First-principles data

RPBE run on diffusion of the pair of substitutional Cl and a vacancy on Ni sites along the (011) twin boundary in MnP-type NiSi (remark: not checked against measurements; may depend on the cell's width; the defect's lowest form includes an antisite, and might come apart) finished: segregation energy from the same defect in bulk NiSi (negative if bound) = -0.68 eV